HSE06 (relaxed in HSE06) run on interstitially incorporated O2 molecule in amorphous indium-gallium oxide (In:Ga molar ratio of 1:2), mean over sites beside voids (remark: a learned potential made the glass; not checked against measurements; it may sooner change its charge at most sites; a lower hop is often missed; one hop doesn't show how mobile it is; the sites that gave a value needn't be typical) finished: lowest single-jump migration energy E_m of O2 (charge 0) = 1.58 eV
r²SCAN run on an interstitial N2 molecule in amorphous In-Ga-Zn oxide (In:Ga:Zn = 3:1:1), mean over sites beside voids (remark: a learned potential made the glass; not checked against measurements; a lower hop is often missed; one hop doesn't show how mobile it is) finished: lowest single-jump migration energy E_m of N2 (charge 0) = 2.26 eV